Simulation summary

Within PET-OMat-S+D3(BJ) (machine-learned potential), ordered Al0.25In0.75P0.25Sb0.75 (space group R3m) (lattice fixed to that of AlIn3AsSb3) is found to have an elastic stiffness c44 of 19.09 GPa, a ν_VRH of 0.273, a v_L (polycrystal) of 3.825 km s⁻¹, a polycrystalline shear wave velocity of 2.136 km s⁻¹ and a Debye temperature (elastic) of 223.6 K.